Task: estimate the DFT-LDA result for neutral Cd_i in Cd2S5SeZn4 in Cm (36-atom supercell, elemental reference states) (remark: doubtful: it includes the strain energy of another functional's geometry).
Answer: defect formation energy 2.59 eV

Task: estimate the r2SCAN+D3(BJ)-ATM result for neutral B_i in CuPdSn4 in Fmmm (supercell of 24 atoms).
Answer: density of states within about 0.4 eV of the Fermi level 0.385 states/eV per atom

Q: What does PET-OMAD-S (machine-learned potential) give for P_Ge (next to 3 Si and 1 Sn) in ordered Sn0.125Ge0.25Si0.625 in Pm (on 1 of 8 sublattice sites)?
A: The substitution energy is 0.10 eV.

Q: What does DFT-LDA give for Sr2IrGa2 in C2/m?
A: The density of states within about 0.2 eV of the Fermi level is 0.608 states/eV per atom.

Task: estimate the DFT-LDA result for AsBa2In2P in Pmn21 (remark: doubtful: it includes the strain energy of another functional's geometry).
Answer: energy of formation -0.86 eV/atom

Q: What does r2SCAN+D3(BJ)-ATM give for the (010) surface of YAlN2 in Pna21 (3.5 Å film)?
A: The electron affinity is 1.66 eV.

Q: What does HSE12s give for the (001) V4W5 surface in C2/m (6.5 Å thin film)?
A: The density of states within about 0.2 eV of the Fermi level is 0.690 states/eV per atom.

Task: estimate the DFT (PBEsol) result for the (010) Cu13Pt2 surface in P-1 (10.7 Å thin film).
Answer: surface energy 2.12 J/m2